Compound; Space group; System; Method; Remark; Result
Sr4Pt2Cd6AlGa7; No. 121; -; HSE06 hybrid DFT; -; calculated electronic band gap 0.00 eV
InGa7As2Sb6; No. 1; neutral Ga vacancy defect (site 1 of 7), 32-atom supercell, referenced to the pure elements; r2SCAN meta-GGA; doubtful; formation enthalpy 2.57 eV
Fr2AgBiCl6; No. 225; neutral Cl vacancy defect, 30-atom supercell, referenced to the pure elements; r2SCAN+D4; doubtful: it includes the strain energy of another functional's geometry; formation enthalpy 3.22 eV
CeMnSi; No. 129; neutral H interstitial, supercell size: 24 atoms; GGA-PBEsol; -; "density of states within about 0.4 eV of the Fermi energy 1.859 states/eV per atom; spin polarization P close to the Fermi level -4.64 %; M_tot per cell 1.47 Bohr magnetons; largest on-site spin moment 0.693 Bohr magnetons"